First-principles data

Crystal & Symmetry & Case & Method & Remark & Result \\
\hline
NiMnO$_2$(110) slab & No. 123 & d$_{slab}$ = 6.5 Å & DFT-PBE & not the ground state & nearest-neighbor distance averaged over all atoms 2.097 angstrom; geometric slab thickness excluding atomic radii 4.392 angstrom; closest atom–atom distance 2.056 angstrom \\
WSiGe & Pmmn & (010) surface, 12.0 Å film & DFT (r2SCAN) & - & WF 4.57 eV \\